vdW-DF2 predicts that rhombohedral InSbSeTe2 (R3m) (remark: doubtful: it includes the strain energy of another functional's geometry) has an energy relative to the R-3m order with 33% unlike pairs of -0.874 meV/atom.